Calculated properties

At the r2SCAN meta-GGA level, Zr₄CN in I4₁md shows a mean Bader charge (Zr) of 1.11 e, a mean Bader charge (C) of -2.41 e and a mean Bader charge (N) of -2.01 e.

According to r2SCAN meta-GGA, Nb₂AuIn in I4/mmm has a mean Bader charge (Nb) of 0.69 e, a mean Bader charge (Au) of -1.38 e and a mean Bader charge (In) of 0.01 e.

At the r2SCAN+rVV10 level, KHgIBr₂ in P2₁/m shows a mean Bader charge (K) of 0.85 e, a mean Bader charge (Hg) of 0.63 e, a mean Bader charge (I) of -0.39 e and a mean Bader charge (Br) of -0.55 e.

According to r2SCAN meta-GGA, Ba₂Au₃In₄Sb in P4̄m2 has a mean Bader charge (Ba) of 1.31 e, a mean Bader charge (Au) of -1.10 e, a mean Bader charge (In) of 0.31 e and a mean Bader charge (Sb) of -0.58 e.

At the r2SCAN meta-GGA level, MgNi₁₅Al₄ in P4/mmm shows a mean Bader charge (Mg) of 1.59 e, a mean Bader charge (Ni) of -0.65 e and a mean Bader charge (Al) of 2.04 e.

According to r2SCAN meta-GGA, LiBaLuS3 in Cmcm has a mean Bader charge (Li) of 0.86 e, a mean Bader charge (Ba) of 1.51 e, a mean Bader charge (Lu) of 1.99 e and a mean Bader charge (S) of -1.45 e.

At the r2SCAN meta-GGA level, Ca2HfSnO6 in P21/c shows a mean Bader charge (Ca) of 1.60 e, a mean Bader charge (Hf) of 2.69 e, a mean Bader charge (Sn) of 2.57 e and a mean Bader charge (O) of -1.41 e.

At the r2SCAN meta-GGA level, NaLi2In6 in Immm shows a mean Bader charge (Na) of 0.81 e, a mean Bader charge (Li) of 0.88 e and a mean Bader charge (In) of -0.43 e.

According to r2SCAN meta-GGA, RhAg4Zn5 in P4/mmm has a mean Bader charge (Rh) of -0.58 e, a mean Bader charge (Ag) of -0.27 e and a mean Bader charge (Zn) of 0.33 e.

According to r2SCAN+rVV10, TlTbP2Se6 in P21 has a mean Bader charge (Tl) of 0.60 e, a mean Bader charge (Tb) of 1.89 e, a mean Bader charge (P) of 0.42 e and a mean Bader charge (Se) of -0.55 e.

At the r2SCAN meta-GGA level, Y₁₂Cu₆Ga in Im3̄ shows a mean Bader charge (Cu) of -1.86 e and a mean Bader charge (Ga) of -2.57 e.

According to r2SCAN+rVV10, C₁₀H₁₂F₆FeN₄O₆S₂ in P1̄ has a mean Bader charge (Fe) of 1.60 e, a mean Bader charge (C) of 0.78 e, a mean Bader charge (O) of -1.39 e, a mean Bader charge (N) of -1.39 e, a mean Bader charge (H) of 0.13 e and a mean Bader charge (S) of 3.50 e.